DFT results

cadmium telluride, antimony substituting for cadmium, total magnetization (μB): 0 for q = +1, 1 for q = 0 | HISS (remark: other motions may carry the capture; one vibration describes it poorly; from an extrapolated curve; such barriers missed their lab check, and real ones can be far lower) | Marcus activation energy for hole capture by the defect in charge state 0 0.14 eV
diamond cubic Si (Fd-3m), Pt on Si's site next to Te on Si's site, net spin 1 μB at charge +1 and 0 μB at charge 0 | r²SCAN (remark: the spin is unsure; such barriers missed their lab check, and real ones can be far lower) | Marcus electron-capture barrier, q = +1 0.06 eV | Marcus activation energy for hole capture by the defect in charge state 0 0.15 eV
hexagonal lanthana (P3̄m1, #164), cobalt substituting for lanthanum, total magnetization (μB): 5 for q = +1, 4 for q = 0 | r²SCAN (remark: such barriers missed their lab check, and real ones can be far lower) | Marcus electron-capture barrier, q = +1 1.60 eV
aluminum nitride, vacancy–zinc defect pair (V_Al–Zn_Al), total magnetization (μB): 3 for q = +1, 2 for q = 0 | r²SCAN (remark: the same atoms are lower as another defect; the spin is unsure; may be a broken-symmetry spin state; from an extrapolated curve; such barriers missed their lab check, and real ones can be far lower) | Marcus activation energy for hole capture by the defect in charge state 0 0.06 eV
ordered Hf₀.₅Zr₀.₅O₂ (Pc, #7), zinc substituting for hafnium, total magnetization (μB): 1 for q = -1, 0 for q = -2 | HSE06 (remark: one charge is never the lowest (negative U); the carrier changes its orbital on the way; the host also self-traps holes; such barriers missed their lab check, and real ones can be far lower) | Marcus activation energy for hole capture by the defect in charge state -2 0.01 eV
beta-gallium(III) oxide, vacancy–nitrogen defect pair (V_O–N_O), O sites with 3 Ga ligands, mean bond length 1.91 Å, and 4 Ga ligands, mean bond length 2.01 Å, net spin moment 0 μB when the charge is +1 and 1 μB when it is 0, metastable geometry at charge +1 | HSE06 (remark: one charge is never the lowest (negative U); one vibration describes it poorly; the host also self-traps holes; from an extrapolated curve; such barriers missed their lab check, and real ones can be far lower) | Marcus activation energy for hole capture by the defect in charge state 0 0.19 eV
HfSiO4 (I41/amd), N on O's site, net spin 1 μB at charge 0 and 0 μB at charge -1 | HSE06 (remark: such barriers missed their lab check, and real ones can be far lower) | Marcus electron-capture barrier, q = 0 2.28 eV | Marcus activation energy for hole capture by the defect in charge state -1 0.37 eV
magnesium oxide, rhenium substituting for magnesium, total magnetization (μB): 2 for q = +3, 3 for q = +2 | HISS (remark: the carrier changes its orbital on the way; such barriers missed their lab check, and real ones can be far lower) | Marcus activation energy for hole capture by the defect in charge state +2 0.01 eV
alpha-quartz silica, vacancy–magnesium defect pair (V_O–Mg_Si), spin state with total moment 0 μB for defect charge 0 and 1 μB for defect charge -1, metastable form of the defect at charge 0 | r²SCAN (remark: it has rearranged away from the named sites; the carrier changes its orbital on the way; one vibration describes it poorly; such barriers missed their lab check, and real ones can be far lower) | Marcus electron-capture barrier, q = 0 0.07 eV | classical barrier to hole trapping by the defect in charge state -1, from configuration-coordinate curves 0.46 eV | Marcus activation energy for hole capture by the defect in charge state -1 0.06 eV
zinc-blende SiGe (F-43m), Ir on Si's site, an ordered alloy, net spin 0 μB at charge +1 and 1 μB at charge 0 | DD-r²SCAN (remark: such barriers missed their lab check, and real ones can be far lower) | Marcus electron-capture barrier, q = +1 0.50 eV | classical barrier to hole trapping by the defect in charge state 0, from configuration-coordinate curves 0.53 eV | Marcus activation energy for hole capture by the defect in charge state 0 0.36 eV
rutile titanium dioxide, gold substituting for titanium, spin state with total moment 1 μB for defect charge -2 and 0 μB for defect charge -3, metastable form of the defect at charge -2 | HISS (remark: depends on the cell's size; the host also self-traps holes; a lower state was found; such barriers missed their lab check, and real ones can be far lower) | Marcus activation energy for hole capture by the defect in charge state -3 1.80 eV
bixbyite indium(III) oxide (Ia3̄, #206), magnesium substituting for indium, In sublattice position coordinated by 6 O atoms, mean separation 2.19 Å, total spin magnetization 1 μB (charge state 0), 0 μB (charge state -1), metastable state of the -1 defect | HISS (remark: the same atoms are lower as another defect; the carrier changes its orbital on the way; the host also self-traps holes; such barriers missed their lab check, and real ones can be far lower) | Marcus activation energy for hole capture by the defect in charge state -1 0.00 eV